- monoclinic PbSO3 (space group No. 11): DFT-HSE06 computed band gap 4.51 eV
- monoclinic Na2SiO2(OH)2 (space group No. 5): DFT-HSE06 computed least direct gap 6.48 eV